{"compound": "PtSnS2Se", "space_group": "C2/m", "method": "r2SCAN+rVV10", "formation energy from the elements [eV atom⁻¹]": -0.5}
{"compound": "CuIn3P2S2", "space_group": "P-4m2", "method": "HSE", "V/N [Å³/atom]": 24}